hexagonal La2O3 (space group P-3m1), N on O's site, charge 0, spin 1/2, on the O site with 6 La at a mean 2.73 Å, about D3d symmetry, nucleus: La with 6 O at 2.35 to 2.73 Å and 1 N at 2.76 Å, 2.76 Å from the atom with the most spin, mean of 6 alike
functional: DD-PBE0 on HSE06 geometries
remark: the isotropic part lacks core polarization
isotropic hyperfine constant a_iso of ¹³⁹La: 3.95 MHz
anisotropic HF constant b of ¹³⁹La (defined by A∥ = a + 2b): 9.68 MHz